{"formula": "clean tungsten (110) surface", "case": "reaction Mo(PhEt)2 → C16H19Mo* + H* (by C-H scission; Mo(PhEt)2 = bis(ethylbenzene)molybdenum) at a full inhibitor layer of acetic acid (bound by AcOH → C2H3O2* + ½ H2; 7.4 per nm²), less one molecule per cell,, 1.48 nm² cell", "xc": "r2SCAN+rVV10", "remark": "an unconfirmed saddle", "q_Bader of the reacting W atom at the transition state [e]": 0.33, "q_Bader of the reacting C atom at the transition state [e]": -0.22, "q_Bader of the reacting H atom at the transition state [e]": -0.19}